Calculated properties

HfO2 glass, Pd(Hf)
functional: HSE06
remark: this method failed its lab check; a learned potential made the glass
standard deviation of the thermodynamic transition level ε(-2/-4) with respect to the VBM, over sites: 0.36 eV